First-principles data

At the r²SCAN+rVV10 level, Ga2BiAs (P-4m2) shows a modulus of rigidity of 33 GPa and a modulus of elasticity of 83 GPa.

At the r²SCAN level, LuSiB (P-6m2) shows a modulus of rigidity of 117 GPa and a modulus of elasticity of 274 GPa.

At the r²SCAN+rVV10 level, Hf3CaN4 (I4/mmm) shows a modulus of rigidity of 181 GPa and a modulus of elasticity of 436 GPa.

According to r²SCAN+D4, Hf2PSe2 (R-3m) has a modulus of rigidity of 29 GPa and a modulus of elasticity of 72 GPa.